Computed values

Formula	Symmetry	Case	Functional	Result
Mg3Ag2Ga9	Immm, orthorhombic	lithium substituting for silver (LiAg), Li doping level: 25%	r2SCAN meta-GGA	DOS near EF (about ±0.4 eV) 0.259 states/eV per atom
Ca2Ir4NiP3	P-4m2, tetragonal	neutral calcium vacancy (VCa), supercell size: 30 atoms	r2SCAN meta-GGA	DOS near EF (about ±0.4 eV) 0.532 states/eV per atom
SrCaAuSi3	Fmmm, orthorhombic	silver substituting for gold (AgAu), 1 in every 4 substituted	DFT (PBEsol)	DOS near EF (about ±0.4 eV) 0.239 states/eV per atom
ordered NbWS3.5Te0.5	P1, triclinic	neutral niobium vacancy (VNb) (4-fold site), supercell size: 24 atoms	rVV10	DOS near EF (about ±0.4 eV) 0.417 states/eV per atom
AuAs2OF11	P1, triclinic	middle impurity pair	r2SCAN meta-GGA	DOS near EF (about ±0.4 eV) 0.011 states/eV per atom
TaV3Te8	P-6m2	-	r²SCAN+rVV10	DOS near EF (about ±0.4 eV) 0.433 states/eV per atom; spin polarisation near the Fermi level 33.72 %; maximum site-projected spin moment 1.371 μB
Mg2AgAuO4	Cmmm	-	DFT (PBEsol)	DOS near EF (about ±0.4 eV) 0.293 states/eV per atom; modulus of rigidity (Hill average) 53.84 GPa; Hill-averaged Young's modulus 143.3 GPa; highest Γ-point phonon frequency of the simulation cell 650.6 cm⁻¹; Poisson's ratio (Voigt–Reuss–Hill average) 0.330; vL (polycrystal) 5.372 km s⁻¹
RhPt2	I4/mmm, tetragonal	palladium substituting for rhodium (PdRh), 1 in every 9 substituted	DFT (PBEsol)	DOS near EF (about ±0.4 eV) 1.579 states/eV per atom